DFT results

tetragonal LaZn3Al(100) surface (I4mm), 8.6 Å thick film | GGA-PBEsol | work function: 3.66 eV